Calculated properties

crystal  symmetry  system  theory  remark  result
Mn$_5$Al$_6$  No. 71  -  HSE12s  doubtful: it relaxed to a cell whose proportions differ from the given one's by over 8%  calculated E$_{gap}$ 0.00 eV
CsSbH  No. 12  -  DFT (PBEsol)  without LO-TO splitting  highest Γ-point phonon frequency 1712 1/cm
Pt$_7$Sn  No. 225  -  WC  -  DOS within ~0.2 eV of E$_F$ 1.134 states/eV per atom
AgSn2Sb  R-3m  -0.5% biaxial strain in the (0001) plane  DFT (PBEsol)  -  volume per atom 25.3 Å3/atom
MnFe2Al3  Cmmm  at 6 GPa  DFT (PBEsol)  -  longest Mn–neighbour distance in the first coordination sphere 2.883 Å; relative volume variation -3.198 %
γ-brass Cu$_9$In$_4$  -  at 2.5 GPa  OFR2  -  DOS within ~0.4 eV of E$_F$ 0.188 states/eV per atom
MgCdY$_6$Sn$_4$  No. 123  -  MACE-MPA-0 (machine-learned potential)  -  volume per atom 27.2 Å3/atom
GdCuAl$_4$Ge$_2$  No. 166  on the lattice of GdAuAl4Ge2  DFT (PBEsol)  -  calculated E$_{gap}$ 0.00 eV